Computed values

compound	case	functional	remark	⟨ECoN⟩ of In	average bond length d_avg at the In site [angstrom]	mean In Bader charge [e]	average change in host bond vectors far from the dopant sites [angstrom]
unsupported w-GaN(101̄0) film (P6_3mc, 6 cation layers)	2×1 cell, bare, 1 In_Ga per 33 Å² cell, dopants in the second cation layer	r2SCAN+rVV10	not checked against measurements	3.9	2.125	1.54	0.00